DFT results

formula & symmetry & method & result \\
\hline
GaHf$_{2}$Ge & P2$_{1}$/m, #11 & r²SCAN & elastic constant (C46) 33.3 GPa \\
AlPtRuHf & I$\bar{4}$m2, #119 & r²SCAN & nearest neighbours (Hf–Pt) 2.74 Å; nearest neighbours (Hf–Ru) 2.74 Å; nearest neighbours (Ru–Al) 2.74 Å \\
thallium(I) oxide & R$\bar{3}$m, #166 & r²SCAN+rVV10 shifted to the HSE06 gap & refractive index at long wavelengths 3.48; electronic permittivity 12.1; refractive index at 589 nm 2.90; birefringence at long wavelengths 0.194; birefringence at 589 nm 0.058; onset of direct absorption at 1 per μm 1.13 eV \\
CuPd$_{8}$Sb$_{2}$ & Immm, #71 & r²SCAN & interband ε2 (3 eV) 10; interband ε2 (5 eV) 5.7 \\
Ga$_{2}$LiKFr$_{4}$F$_{12}$ & R$\bar{3}$m, #166 & r²SCAN & distance to the next valence band 0.00 eV \\
Ir$_{4}$ScLa & F$\bar{4}$3m, #216 & r²SCAN & formation energy -0.7 eV per atom \\
BaNi$_{2}$P$_{2}$O$_{8}$ & R$\bar{3}$, #148 & HSE06 & theoretical band gap 5.6 eV \\
GaFe$_{2}$O$_{4}$ & C2/c, #15 & r²SCAN+U & volume 11 Å³ per atom \\